According to RPBE//rev-vdW-DF2, Ru(CH2CHCHCH2)(CO)3* dissociation into Ru(CH2CHCHCH2)(CO)2* and CO* on O-precovered Ru(0001) (10.1 O/nm²) (1.59 nm² cell) (remark: the barrier may be too high, as the path starts above the reactants' lowest state; the saddle has no imaginary mode on a rigid slab) has an apparent activation barrier, referenced to the gas-phase reactant of 1.56 eV.
According to rev-vdW-DF2//r2SCAN+rVV10, the fluorinated monoclinic ZrO2(001) surface bearing 7.5 bridging F/nm², after 3.7 O/nm² were each substituted by 2 F (1.07 nm² cell) has an E_vac(modified) − E_vac(unmodified), each relative to the potential deep in the slab of 1.25 eV.
At the rev-vdW-DF2//r2SCAN+rVV10 level, the reaction SiH2(NHtBu)2 → SiH2(NHtBu)* + NHtBu* (dissociative adsorption) on bare α-Al2O3(0001) (1.37 nm² cell) (remark: r2SCAN+rVV10 missed its lab check on barriers; other bonds change too) shows an Ea (reverse) of 1.03 eV.
At the r2SCAN level, an O atom (bonded to 2 In and 2 Zn; 3.47 Å from the defect) at an O vacancy (charge 0; the missing O was bonded to 2 In and 2 Zn; nearest metals Zn at 1.8 Å, In at 1.9 Å, Zn at 2.1 Å, In at 2.4 Å and Ga at 3.4 Å) in amorphous multicomponent oxide with In, Ga and Zn cations in a mole ratio of 4:2:3 (remark: not checked against measurements; a learned potential made the glass; with the core hole its sign may differ) shows an initial-state oxygen 1s core-electron binding energy minus its mean value in the film without defects of -0.35 eV and a defect-induced initial-state shift in the O 1s binding energy of the same atom of 0.18 eV.
According to r2SCAN on HSE06 geometries, a Fe atom occupying an In lattice site in InP (indium phosphide) (charge -1, spin 2, about D2d symmetry, nucleus: P with 4 In at 2.56 to 2.57 Å, 6.42 Å from the atom with the most spin, mean of 4 alike) (remark: the isotropic part lacks core polarization) has an isotropic hfcc a(³¹P) of 6.32 MHz and a b(³¹P) (A∥ = a + 2b) of 0.94 MHz.
At the HSE06 + transition-state theory with a kT/h prefactor level, a regular Si-O bond near the interface of orthorhombic HfO2(100) on amorphous SiO2 (0.6 Å into the amorphous SiO2 from interface 1, total charge 0, reaction: among the atoms of Si-O + H2O, a step that breaks Hf-O, Hf-O and O-H and forms Hf-O and O-H) (remark: one path at one site in one model; a more direct path may be much lower; not checked against measurements) shows a base-10 logarithm of the zero-point-corrected forward rate in s⁻¹ at 125 °C of -10.2, a base-10 logarithm of the zero-point-corrected forward rate in s⁻¹ at 400 °C of -0.6, a log10 of the backward rate constant in s⁻¹, including ZPE correction, at 125 °C of 8.6 and a log10 of the backward rate constant in s⁻¹, including ZPE correction, at 400 °C of 10.6.
At the r2SCAN with semicore states level, an O atom (bonded to 2 In and 1 Ga at 1.91 to 2.25 Å) in amorphous multicomponent oxide with In, Ga and Zn cations in a mole ratio of 10:1:1 (defect-free, quenched sample 6) (remark: such values missed their lab check; a learned potential made the glass) shows a nuclear quadrupole coupling constant C_Q of ¹⁷O of 4.78 MHz.
According to r2SCAN, W (tungsten) (Pm-3n, No. 223) (A15 structure, in tension along [110], other stresses relaxed) (remark: not checked against measurements; approximate; only a few wavevectors were tested) has a σ_true at first loss of stability (by phonon softening) of 34.5 GPa and an engineering strain at which the crystal first becomes unstable in tension of 16.0 %.
At the r2SCAN ΔSCF on r2SCAN+rVV10 geometries level, an O atom (bonded to H and C, and to Si of the surface; donating an H bond to N) of intact adsorbed MeOH on amorphous Si3N4 with 4.3 F and 4.3 NH per nm² (coverage 0.86 per nm²) (remark: its lab check passed, but had no case like this; one small patch, and a learned potential made the glass; the surface is metastable, as it has a lower form) shows a binding energy Eb of the oxygen 1s level with respect to the vacuum level of the surface without adsorbates (calibrated to one measured line) of 538.91 eV.
At the optB88-vdW//rev-vdW-DF2 level, the reaction Al(iPr-amd)Cl* → AlCl* + iPr-amd* on Al/Cu-terminated θ-CuAl2(101) (iPr-amd: N,N'-diisopropylacetamidinate) (remark: the same calculation in rev-vdW-DF2 missed its lab check) shows an activation barrier relative to the adsorbed reactant of 1.38 eV.
According to RPBE//r2SCAN+rVV10, the ligand transfer F* + SnCl4 → Cl* + SnFCl3, which hands Cl to a top In atom (originally bonded to 3 O and 3 F) on fluorinated bixbyite In2O3(111) with 3.4 F/nm² (1.78 nm² cell) (remark: not checked against measurements; the reagent may bind far more strongly at the surface's O) has a reactant adsorption energy before reaction (negative means binding) of 0.14 eV.
According to B3LYP-D4/C-PCM, the first transition state for oxidising the Si-Si bond of the cluster SiH(SiH3)2-SiH3 (modelling silicon) with HO2⁻ in water (2 further explicit waters, etchant at 1 mol/L, multistep oxidation; at this point: Si-O forms) has a Si(central)–Si(leaving) bond length of 2.337 Å and an absolute value of the imaginary frequency of 48 1/cm.
At the r2SCAN level, the Ir interstitial defect in hydrogenated amorphous silicon nitride with excess Si (SiN:H, 13 at.% H) (mean over cells' lowest sites) (remark: not checked against measurements; the glass is a bond-switching model; an electronic state is unsure) shows a charge-state transition level (+1/0) referenced to the VBM of 0.71 eV and a charge-state transition level (0/-1) referenced to the VBM of 1.06 eV.
At the DD-PBE0 on r2SCAN+rVV10 geometries level, perovskite BaZrO3:Ga,F (1 Ga_Zr + 1 F_O per 8 f.u.) (lowest arrangement found, stress-free, space group P4) (remark: not checked against measurements) shows a calculated Eg of 5.08 eV.
According to ωB97M-V/SMD//B3LYP-D4 with no outer waters, [WOF4(H2O)]- (solvent: water) (distorted octahedral, doublet) has a WBO(W–F) of 0.56, a Wiberg bond index between tungsten and the oxo oxygen of 1.82 and a Wiberg bond index between tungsten and the aqua ligand of 0.19.
At the harmonic transition-state theory on RPBE//rev-vdW-DF2 level, the reaction N2H4* → 2 NH2* on Ir(211) precovered with 1.6 (EtCp) per nm² (1.82 nm² cell) shows a log10 kf(200 °C) in s⁻¹ of 12.4, a log10 kf(300 °C) in s⁻¹ of 12.6, a log10 kf(400 °C) in s⁻¹ of 12.7 and a 300 °C reverse rate constant per site at unit coverages, log10(k/s⁻¹) of -9.9.
According to r2SCAN + one-dimensional multiphonon theory with HSE06 coupling, C on As's site next to a vacancy of As in zinc-blende GaAs (F-43m) (net spin 0 μB at charge 0 and 1 μB at charge -1, in a metastable form at charge 0) (remark: one charge is never the lowest (negative U); such values missed their lab check badly, and real capture can be far faster) has a direct MPE electron capture cross section at room temperature (initial charge 0) of 2.4e-16 cm².
At the r2SCAN + one-dimensional multiphonon theory with HSE06 coupling level, an Al antisite on the N site in AlN (aluminum nitride) (net spin 3 μB at charge +1 and 2 μB at charge 0) (remark: the carrier changes its orbital on the way; from an extrapolated curve; other routes probably dominate; such values missed their lab check badly, and real capture can be far faster) shows a direct MPE electron capture cross section at room temperature (initial charge +1) of 1.8e-17 cm².
At the DD-PBE0 on HSE06 geometries level, the Zn–Mg complex (Zn_Ga–Mg_Ga) in GaP (gallium phosphide) (charge -1, spin 1/2, about Cs symmetry, nucleus: Ga with 4 P at 2.32 to 2.37 Å, 2.32 Å from the atom with the most spin, mean of 2 alike) (remark: probably depends on the cell's size) shows a spin density integrated over the atom's Voronoi cell of 0.001 electrons.
At the HISS level, V_Se+H near the a-Al2O3/1L-WSe2 interface (1.6 Å into the monolayer WSe2 from interface 1) (remark: one site in one model; the passivant doesn't stay bonded at the defect; includes a wider rearrangement of the stack; the defect moves or rebonds away from this site; its depth differs with its charge; the same calculation in HSE06 missed its lab check) shows a Fermi level at the +1/0 charge-state crossover, relative to the monolayer WSe2 VBM of 0.90 eV and a Fermi level at the 0/-1 charge-state crossover, relative to the monolayer WSe2 VBM of 1.34 eV.
According to PBEsol on r2SCAN geometries, a Ge atom occupying a W lattice site in WN (tungsten mononitride) (Pm-3m, No. 221) (rich limits set by the pure elements or spontaneous vacancies, ignoring other compounds) (remark: not checked against measurements) has a solution energy of Ge under W-rich conditions, relative to bulk Ge of 3.80 eV and a solution energy of Ge under N-rich conditions, relative to bulk Ge of 2.71 eV.
According to TASK on r2SCAN geometries, cerium-doped Zn2SnO4 (P4122) with Ce substituting on 6.25% of Sn sites (7.7×10²⁰ cm⁻³) (periodic array of neutral dopants, at the undoped r2SCAN lattice, no spin-orbit coupling) (remark: not checked against measurements) has a calculated band centre of the second-lowest impurity band in the band gap above the VBM of 2.73 eV, a calculated lowest energy of the second-lowest impurity band in the forbidden gap, measured from the valence-band maximum of 2.71 eV, a calculated second-lowest in-gap impurity-band top, E − E_VBM of 2.74 eV, an occupation of the second in-gap impurity band counted up from the lowest of 0.0 %, a second-lowest in-gap impurity-band weight on Ce of 97 % and a projection onto Ce's neighbours of the second-lowest in-gap impurity band of 2 %.
According to HSE06 + one-dimensional multiphonon theory, the vacancy–P complex (Va_N–P_N) in GaN (gallium nitride) (net spin 1 μB at charge 0 and 0 μB at charge -1) (remark: depends on where the coupling is taken; such values missed their lab check badly, and real capture can be far faster) has a direct MPE electron capture cross section at room temperature (initial charge 0) of 2.1e-16 cm², a direct MPE electron capture cross section at 150 K (initial charge 0) of 2.2e-16 cm², a direct MPE electron capture cross section at 450 K (initial charge 0) of 2e-16 cm², an electron capture coefficient Cn at room temperature by direct multiphonon capture, initial charge state 0 of 5.6e-09 cm³/s and a thermal activation energy of σn near 300 K, electron capture at q = 0 of 0.00 eV.
According to rev-vdW-DF2, an ordered monolayer of the alcohol C12H26O (R-OH → RO* + H*, R = dodecyl, H* on a surface anion) on bare wurtzite ZnO(10-10) (2.98 molecules per nm², 1 per cell) has a tail gauche bond count of 0 per cell, an average number of bonds formed with the substrate of 1 per molecule and a distance from the adsorbed molecule's O to the surface Zn it is bonded to of 1.94 Å.
At the RPBE//rev-vdW-DF2 level, the decomposition of surface-bound (CH3)3CNH2 to surface-bound CH3C(CH2)(CH3)NH2 and H on Rh(111) with 3.0 coadsorbed CH2CHCH2 per nm² (1.01 nm² cell) (remark: the layer rearranges into a higher form than its reference, and a lower one may exist; the reactant is unbound in this method, so this means little) shows an activation barrier relative to the adsorbed reactant of 1.38 eV.
According to transition-state theory on PBEsol with r2SCAN+rVV10's prefactor, a single Ir adatom on bare α-quartz SiO2(0001), closed by siloxane bridges (remark: the same calculation in r2SCAN+rVV10 missed its lab check on barriers) has a rate constant k_hop(25 °C) per path, easiest direction of 6.8e-13 s⁻¹, a rate constant k_hop(100 °C) per path, easiest direction of 7.2e-08 s⁻¹, a rate constant k_hop(250 °C) per path, easiest direction of 0.038 s⁻¹ and a rate constant k_hop(400 °C) per path, easiest direction of 57 s⁻¹.
According to r2SCAN with a full core hole, an O atom (neighbours Ga at 1.87 Å (which has 4 O), Ga at 1.91 Å (5 O), Zn at 2.02 Å (4 O)) in amorphous multicomponent oxide with In, Ga and Zn cations in a mole ratio of 1:1:4 (defect-free, quenched sample 6, 1 eV broadening, energy scale calibrated to ZnO's measured peak) (remark: such values missed their lab check; a learned potential made the glass) has an O K-edge absorption threshold (taken at a cross-section of 0.25 Mb) of 532.57 eV, a centroid energy of the O K-edge absorption spectrum between 528 and 548 eV of 538.50 eV, an O K-edge XAS peak position (1st of 2 peaks) of 534.9 eV and an absorption peak position E_peak at the O K edge (peak 2 of 2) of 540.8 eV.
According to r2SCAN with half a core hole, an O atom (neighbours Ga at 1.84 Å (which has 4 O), Zn at 2.02 Å (4 O), In at 2.04 Å (5 O)) in amorphous multicomponent oxide with In, Ga and Zn cations in a mole ratio of 2:3:1 (defect-free, quenched sample 1, 1 eV broadening, energy scale calibrated to ZnO's measured peak) (remark: not checked against measurements; a learned potential made the glass) has an absolute height of the 1st of 3 peaks in the oxygen K-edge absorption spectrum of 1.07 Mb, an oxygen K-edge photoabsorption cross section at peak 2 of 3 of 0.68 Mb and an O K-edge XAS peak height (absolute cross section, 3rd of 3 peaks) of 0.63 Mb.
At the HSE06-D3(BJ)//r2SCAN+rVV10 level, the reaction Al* + 3 F* + 2 HBr(g) → Al vacancy + AlFBr2(g) + 2 HF(g) at a top Al atom (originally bonded to 6 F) on α-AlF3(01-12) at its sixfold-coordinated site (1.92 nm² cell) (remark: r2SCAN+rVV10 missed its lab check on which materials etch) shows an overall energy of reaction per atom etched of 5.57 eV.
According to HSE06 ΔSCF on r2SCAN geometries, an In atom (neighbours O at 2.03, 2.07, 2.15, 2.22 and 2.27 Å; nearest metal Ga at 3.01 Å; 2.2 Å from the defect) at an O vacancy (charge +2; the missing O was bonded to 1 In, 1 Ga and 1 Zn; nearest metals Zn at 1.9 Å, In at 2.2 Å, Zn at 2.5 Å, Ga at 3.1 Å and Zn at 3.4 Å) in a-InGaZnO4 obtained at a quenching rate of 270 K ps⁻¹ (remark: not checked against measurements; a learned potential made the glass; includes a lasting rearrangement of the glass; without the cell's charged background, about 0.2 eV higher per unit of positive charge) has an In 3d core-level shift (CLS) from the mean In binding energy in the pristine film of 0.14 eV.
At the PBEsol level, polar o-Hf0.5Zr0.5O2 with 3.12% of the cations replaced by Zn and 1.56% of the O sites left vacant as compensation (clamped to the polar phase's (001) plane at -2% biaxial strain, in its own lowest orientation, one quasi-random Zr16Hf15ZnO63 cell) (remark: not checked against measurements) shows an energy relative to the polar o-phase (Pca2_1) film of -23.4 meV per formula unit.
According to ωB97M-V//r2SCAN+rVV10, the reaction O-H* + TiCl4 → O-TiCl3* + HCl (first ligand exchange) on OH-covered bixbyite Y2O3(111), bridging OH site density 3.1 per nm² (1.94 nm² cell) (remark: r2SCAN+rVV10 missed its lab check on barriers; a lower path may exist) has a barrier height referenced to the adsorbed state of 0.92 eV, a transition-state energy relative to the separated reactants of -2.37 eV and a ΔE‡_rev (adsorbed products) of 0.09 eV.